DFT results

According to r²SCAN with HSE06 band edges, substitutional carbon on the oxygen site in gamma-tantalum oxide nitride (Wyckoff position 4i (0.36, 0, 0.79)) (remark: further charges may be stable) has an E(2-/4+) - E_VBM of 1.96 eV and an E_CBM - E(2-/4+) of 1.42 eV. At the DD-RSH-CAM level, substitutional silicon on the gallium site in La₂CuGaSe₅ (Cmc2₁) shows an E(0/+) - E_VBM of 1.59 eV and an E_CBM - E(0/+) of 0.01 eV. At the DFT-r2SCAN level, the (110) surface of Zr4CN (Imma) (ending in Zr4CN over Zr4CN) shows a scalar surface stress ½ Tr f (positive if tensile) of 2.4 N/m. According to DD-RSH-CAM, a missing selenium atom in Ba₂AsSe₃Br (Pnma) (Wyckoff position 8d at (0.21, 0.0, 0.42)) (remark: further charges may be stable) has an E(+/2+) - E_VBM of 1.08 eV, an E_CBM - E(+/2+) of 2.09 eV, an E(0/+) - E_VBM of 1.42 eV and an E_CBM - E(0/+) of 1.75 eV. According to DFT-r2SCAN, the (100) surface of MgAlO(PO4) (P21/c) (ending in Mg over O) has a surface formation energy of 1.27 J/m². At the r²SCAN with HSE06 band edges level, Cl on O's site in Sm2O2(CN2) (P-3m1) (in the growth that favours it most) (remark: further charges may be stable) shows an E_form (EF at midgap) of 2.17 eV. At the r²SCAN with HSE06 band edges level, substitutional silicon on the boron site in magnesium boronitride (P4/mmm) (remark: further charges may be stable) shows a number of unpaired electrons in the -1 charge state of 0.00 and a number of unpaired electrons in the -2 charge state of 1. At the DFT-HSE06 level, interstitial Ca in Ca3Al2O6 (I4/mmm) (remark: further charges may be stable) shows an E(+/2+) - E_VBM of 3.35 eV, an E_CBM - E(+/2+) of 0.85 eV, an E(0/+) - E_VBM of 3.69 eV and an E_CBM - E(0/+) of 0.52 eV. At the DD-RSH-CAM level, a missing oxygen atom in WO(P₂O₇) (C2/m) (on the 8j site with fractional coordinates 0.11, 0.26, 0.11) shows an E(+/2+) - E_VBM of 3.36 eV and an E_CBM - E(+/2+) of 2.03 eV. At the r²SCAN+rVV10 level, a (100)-oriented surface of gadolinium ditelluride (P4/nmm) (outermost layer GdTe₂, subsurface GdTe₂) shows a surface formation energy of 0.65 J/m². According to DFT-r2SCAN, a (100)-oriented surface of Ti₂CrRh (P4/mmm) (outermost layer 2 Ti, subsurface CrRh) has a work function of 3.68 eV. According to r²SCAN with HSE06 band edges, substitutional europium on the bismuth site in bismuth orthoborate (P2₁/c) (defect formation energy minimized over growth conditions) has a defect formation energy at the valence band maximum (q = 0) of 0.53 eV, a defect formation energy at the valence band maximum (q = -1) of 2.99 eV and a defect formation energy at the valence band maximum (q = -2) of 6.93 eV.